First-principles data

Al₃O₄(OH) (#5); DFT (r2SCAN); shear modulus μ 151 GPa; Young's modulus (Y) 366 GPa
CaNb₂O₄ (#60); DFT (r2SCAN); shear modulus μ 74 GPa; Young's modulus (Y) 192 GPa